| Formula | Space group | System | Theory | Remark | Result | experiment |
|---|---|---|---|---|---|---|
| Si | No. 227 | Mn substituting for Si at the 90° Shockley partial, Burgers vector 1/6⟨112⟩, line along ⟨110⟩, glide plane (111), core structure: glide set, with the single-period reconstruction, one defect per 15.4 Å of line | HSE06 on r2SCAN geometries | the same calculation in r2SCAN missed its lab check | dislocation binding energy of the defect with charge 0, positive if attractive 1.53 eV; dislocation binding energy of the defect with charge -1, positive if attractive 1.50 eV | - |
| W | Im-3m | (312) surface, unreconstructed, vicinal to (211) | r2SCAN+rVV10 on rescaled PBEsol geometries | not checked against measurements | surface energy σ 4.18 J/m2 | W (Im-3m): mean surface energy = 2.9 J/m² |
| single Mn adatom on 3% biaxially tensile-strained Ti(0001) | - | - | r2SCAN+rVV10 | this method missed its lab check on metal adatoms; functionals disagree on its spin | energy of adsorption from the free atom (negative for stable adsorption) -2.888 eV | - |
| bare monoclinic HfO2(-111) | - | surface O atom (bonded to 2 Hf, and to Si of the adsorbate; 0.1 Å above the adsorbate-free surface's top heavy atom) beside the adsorbed product of the step SiH(NMe2)3 → SiH(NMe2)2* + NMe2*, coverage 0.76 per nm² | r2SCAN ΔSCF on r2SCAN+rVV10 geometries | its lab check passed, but had no case like this; the product may have lower forms | O 1s core-level binding energy (CLBE, from the surface's pre-adsorption vacuum level, aligned to one measured peak) 536.64 eV; E_B(O 1s) − E_B(substrate O 1s) 1.16 eV; O 1s CLS in the initial-state approximation, relative to the substrate peak 0.46 eV; final-state relaxation term in BE(O 1s) − BE(substrate O 1s) 0.70 eV | - |
| Ta | No. 229 | zinc replacing tantalum at the pure screw (1/2)⟨111⟩ dislocation, slip vector 1/2⟨111⟩, line sense along ⟨111⟩, one defect per 8.5 Å of dislocation length | DFT-PBEsol | - | shortest interatomic distance to Zn in the bulk crystal 2.84 Å; Lowdin charge of Zn, bulk 1.11 e | - |
| Os3(CO)10ClH(cr) | - | molecular solid, P-1, 2 f.u. per primitive cell | rev-vdW-DF2 | this method missed its lab check on differences between like compounds | zero-point contribution to ΔH_sub -3.5 kJ mol⁻¹ | - |
| amorphous indium-zinc oxide (1:5 In:Zn) | - | Zn atom (bonded to 4 O; 2.72 Å from the defect) at an O vacancy holding one H (charge +1; as H on metal; the missing O was bonded to 1 In and 3 Zn; nearest metals Zn at 2.0 Å, Zn at 2.2 Å, In at 2.6 Å, Zn at 2.7 Å and Zn at 3.2 Å) | HSE06 on r2SCAN geometries | such values missed their lab check; a learned potential made the glass | ⁶⁷Zn quadrupolar coupling constant C_Q 37.3 MHz | - |
| amorphous In-Ga-Zn oxide (In:Ga:Zn = 3:1:1) | - | In atom (neighbours O at 2.08, 2.15, 2.16, 2.23 and 2.30 Å; H at 1.97 Å; nearest metal Ga at 3.06 Å; 1.97 Å from the defect) at an O vacancy holding one H (charge +1; as H on metal; the missing O was bonded to 3 In; nearest metals In at 2.0 Å, In at 2.1 Å, In at 2.3 Å, Zn at 2.8 Å and Ga at 3.3 Å) | HSE06 on r2SCAN geometries | such values missed their lab check, which had only other elements; a learned potential made the glass; includes a lasting rearrangement of the glass | C_Q(¹¹⁵In) 134 MHz; η (EFG) 0.32 | - |
| N vacancy with added O near the Al2O3/Al0.25Ga0.75N(0001) interface | - | 1.5 Å deep in Al0.25Ga0.75N, interface 1, Ga-face (0001) Al0.25Ga0.75N/Al2O3 | TASK | one site in one model; the same calculation in HSE06 missed its lab check | E(+1/-1) − E_V, with E_V of Al0.25Ga0.75N 3.61 eV | - |
| BF3 adsorbed on fluorinated bixbyite In2O3(111), with 3.4 bridging F per nm² | - | coverage 0.56 per nm², intact | r2SCAN+rVV10 | - | adsorbate charge state from Bader charge analysis (net charge, electron gain negative) -0.02 e; shift in the local vacuum level above the surface upon adsorption 0.36 eV | - |
| Ge(001)-(2×1):H | - | reaction AsH3(g) + H* → AsH2* + H2(g) (exchange with a surface group; the two bonds swap partners) at a surface Ge atom, 2.56 nm² simulation cell | ωB97M-V//r2SCAN+rVV10 | not checked against measurements | E_a from the adsorbed state 2.36 eV; apparent barrier referenced to separated reactants 2.09 eV; barrier for the back reaction of the adsorbed products 2.58 eV; overall energy barrier including desorption (largest rise from any state to a later one) 2.36 eV | - |
| fluorinated w-ZnO(10-10) (11.9 F/nm²) | - | ligand transfer F* + SiF3Cl → Cl* + SiF4, which hands Cl to a top Zn atom (originally bonded to 4 F and 1 O), in-plane supercell area: 1.34 nm2 | HSE06-D3(BJ)//r2SCAN+rVV10 | r2SCAN+rVV10 missed its lab check on barriers; a higher saddle may lie on the way; other bonds change too; the saddle covers only a later part of the step; the saddle may be that of another motion; the surface is metastable, as it has a lower form | activation barrier from an intermediate 0.58 eV; energy of the TS referenced to the separated reactants -0.14 eV | - |
| amorphous indium-gallium oxide (1:5 In:Ga) | - | In atom (with a share of the trapped electrons; neighbours O at 2.14, 2.31, 2.38, 2.38 and 2.39 Å; nearest metal Ga at 2.66 Å; 1.99 Å from the defect) at an O vacancy (charge 0; the missing O was bonded to 1 In and 2 Ga; nearest metals Ga at 1.4 Å, In at 2.0 Å, Ga at 2.7 Å, Ga at 2.9 Å and Ga at 3.3 Å) | HSE06 on r2SCAN geometries | such values missed their lab check, which had only other elements; a learned potential made the glass | C_Q(¹¹⁵In) -419 MHz; η (EFG) 0.19 | - |
| the reaction Mo((CH3)3CN)2Cl2* → Mo((CH3)3CN)2Cl* + Cl* on Mo(110) precovered with 5.7 CH3 per nm² | - | 1.75 nm² cell | optB88-vdW//rev-vdW-DF2 | the same calculation in rev-vdW-DF2 missed its lab check on clean surfaces' barriers; a ligand has nearly left the adsorbed molecule; the saddle has no imaginary mode on a rigid slab | reaction barrier measured from the adsorbed reactant 0.22 eV | - |
| cassiterite (O2Sn) | - | Pt_Sn defect, total magnetic moment 1 μB for q = +1 and 0 μB for q = 0 | HISS | such values missed their lab check | vertical optical emission energy, conduction band to defect, charge +1 before capture 2.12 eV; E_opt (vertical), electron photoionization to the conduction band from charge 0 3.73 eV; photon energy of vertical emission on hole capture at charge 0, if radiative 0.32 eV; vertical optical ionization energy, hole to the valence band, initial charge state +1 1.93 eV | - |
| polar o-phase (Pca21) ZrO2 containing uncompensated O vacancies at a site concentration of 1.56% | - | pseudomorphic to the polar phase's (001) plane biaxially strained by -2%, adopting its own minimum-energy orientation, Zr32O63 cell | HSE06 on r2SCAN+rVV10 geometries | not checked against measurements | calculated bandgap energy (counting any defect levels) 2.30 eV | - |
| the reaction Si2Cl6* → SiCl2SiCl3* + Cl* on Si-terminated tetragonal MoSi2(112) precovered with 4.8 I per nm² | - | 1.24 nm² cell | optB88-vdW//rev-vdW-DF2 | the same calculation in rev-vdW-DF2 missed its lab check on clean surfaces' barriers; the barrier may be too high, as the path starts above the reactants' lowest state; the surface itself rearranges; the layer rearranges into a higher form than its reference, and a lower one may exist; the clean surface's value is doubtful; it binds differently on the clean surface | change in apparent activation energy relative to the clean surface, both measured from the gas phase 1.81 eV | - |
| AlOs | No. 221 | Pt impurity, rich limits from the elemental reference phases or the onset of spontaneous vacancy formation, neglecting secondary compound phases | RPBE on r2SCAN geometries | the same calculation in r2SCAN missed its lab check; this route is in doubt | equilibrium activation energy for diffusion by the Os vacancy mechanism, relative to its most stable site (Os-rich limit) 3.98 eV; activation energy for Al-vacancy-mediated diffusion at equilibrium under Os-rich conditions, referenced to the most stable site 7.86 eV; activation energy for Os-vacancy-mediated diffusion at equilibrium under Al-rich conditions, referenced to the most stable site 3.26 eV; equilibrium activation energy for diffusion by the Al vacancy mechanism, relative to its most stable site (Al-rich limit) 10.04 eV | - |
| SiCl2I* → SiCl2* + I* on Co/Si-terminated CoSi2(110) | - | - | r2SCAN+rVV10//rev-vdW-DF2 | not checked against measurements | reaction energy relative to isolated adsorbed species, without coadsorbate interactions -0.14 eV | - |
| CaO | No. 225 | under [110] uniaxial tensile stress | DFT-r2SCAN | this method missed its lab check; in r2SCAN an instability sets in before the peak | tensile σ_ideal (first true-stress peak) 25.2 GPa; normalised ideal strength σ_id/E 0.128 | - |
| alpha-quartz GeO2 | - | Y_Ge-Si_Ge complex, charge -1, C1 symmetry, local vibrational mode: the 2nd highest of 7, in a phonon gap | RPBE at r2SCAN's lattice | its lab check passed, but had no case like this; the structure may be metastable in r2SCAN | harmonic frequency 661 cm-1 | - |
| an O vacancy near the interface of amorphous Y2O3 on amorphous SiO2 | - | 0.7 Å into the amorphous Y2O3 from interface 1, at a site bonded to 1 Si + 3 Y | TASK | one site in one model; a nearby site is lower; a lower state of another sort isn't counted; the same calculation in HSE06 missed its lab check | trap energy E_T − E_V for the +1/0 transition, with respect to the a-Y2O3 valence band 1.87 eV | - |
| sphalerite SeZn | - | H_i defect, charge -1, C2v symmetry, local vibrational mode: the 2nd highest of 3 | RPBE at r2SCAN's lattice | the structure may be metastable in r2SCAN | harmonic wavenumber for a supercell of 64 lattice sites with single-k-point sampling 1028 cm-1 | - |
| monoclinic O2Zr | No. 14 | F_i-Ti_Zr complex, charge -2, spin 1/2, about C1 symmetry, nucleus: Zr with 7 O at 2.03 to 2.33 Å, 3.74 Å from the atom with the most spin | DFT-HSE06 | hardly checked against measurements for such a metal; the isotropic part is numerically unsure by about 3 MHz; the isotropic part lacks core polarization | a_iso(⁹¹Zr) -4.62 MHz | - |